Formula  Case  Method  Remark  Log10 of the uptake rate on Mo(110) over that on HfO2 (250 °C)  Log10 of the uptake rate on Mo(110) over that on HfO2 (400 °C)
clean molybdenum (110) versus OH-terminated amorphous HfO2 (6.7 OH/nm²)  initial uptake of MoO2Cl2 after the inhibitor acetylacetone (enol) (100 Pa; a layer with a one-molecule gap in each cell wherever it stays), precursor gas at 10 Pa  transition-state theory on r2SCAN+rVV10 (no better than guessing on published processes)  this method missed its lab check on sticking probabilities; first steps on ideal surfaces, not a film's selectivity; one patch of a glass that a learned potential made; this approach missed its lab check on selectivity; uptake on HfO2 is rough; uptake on Mo(110) may be too high  0.0  0.1